{"compound": "intermetallic Pd3Cu5", "space_group": "No. 65", "method": "r2SCAN meta-GGA", "volume [Å³ per atom]": 12.9}
{"compound": "PdFe4Ni2", "space_group": "P-1", "method": "DFT (PBEsol)", "volume [Å³ per atom]": 11.6}
{"compound": "strontium copper gallium silicide SrCuGaSi2", "space_group": "No. 119", "method": "DFT (PBEsol)", "volume [Å³ per atom]": 18.0}
{"compound": "intermetallic Nb2RhAl3", "space_group": "No. 194", "method": "r2SCAN meta-GGA", "volume [Å³ per atom]": 15.4}